DFT results

ordered Mg0.5Hg0.5F2 in Cmmm, biaxially strained by +1.6% in the (100) plane, cell otherwise fixed
functional: DFT (PBE)
static dielectric constant κ: 8.5

CoIr2Si6 in P-3m1, -2% uniaxial strain along [1-100]
functional: DFT (PBE)
lattice constant a: 3.909 Å
c-axis lattice parameter: 9.846 Å
mass per unit volume: 7.688 g/cm3
mean NN distance: 2.377 Å
longest center-to-vertex distance in the Si coordination polyhedron: 2.970 Å
mean transverse strain ε_trans: 0.735 %

ordered Al0.75In0.25P in P-43m
functional: SevenNet-l3i5 (machine-learned potential)
remark: without LO-TO splitting
ω_max(Γ): 392 cm-1

LaPd2Ge2 in I4/mmm, on the lattice of LaNi2Ge2
functional: DFT (PBEsol)
density of states N(E) averaged over approximately EF ± 0.2 eV: 0.519 states/eV per atom

Mn6Cd2CN in P4/mmm
functional: r2SCAN meta-GGA
magnetic moment: 2.09 μB/atom

HfSe2, two-dimensional structure
functional: DFT (PBEsol)
electron band mass: 0.30 m_0

hexagonal-diamond Ge in P63/mmc, +1.5% shear strain between [1-100] and [0001]
functional: PET-OMAD-S (machine-learned potential)
frequency of the lowest Γ-point optical mode (negative values denote imaginary frequencies): 56.72 cm-1

Ca3CSe in Pm-3m
functional: DFT (PBEsol)
remark: without LO-TO splitting
ω_max(Γ): 386 cm-1

VF2 in P42/mnm, -0.5% biaxial strain in the (001) plane
functional: DFT (PBEsol)
frequency of the lowest Γ-point optical mode (negative values denote imaginary frequencies): 30.66 cm-1

SrTi2ZrO6 in R32
functional: SevenNet-l3i5 (machine-learned potential)
average volume per atom: 11.9 A^3/atom

WVS2Te2 in P3m1, biaxially strained by +4.5% in the (0001) plane, cell otherwise fixed
functional: DFT (PBE)
magnetic moment: 0.12 μB/atom

ordered CdIn0.5Al1.5O4 in Cm, (001) plane strained biaxially by +3%
functional: DFT (PBEsol)
calculated E_gap: 1.05 eV